DFT results

[ωB97M-V//ωB97X-D3(BJ)] gas-phase dissociation Fe(CO)4(NMe3)⁺ → Fe(CO)4⁺ + NMe3 (remark: not checked against measurements; far from the other functionals; the double hybrid and the other functionals disagree; a ground state's spin is unsure): E_diss at 0 K = 1.67 eV
[ωB97M-V//ωB97X-D3(BJ)] the gas-phase dissociation NiMe2(tmeda)⁺ → NiMe(tmeda)⁺ + CH3, tmeda: tetramethylethylenediamine (remark: not checked against measurements): E_diss at 0 K = 1.52 eV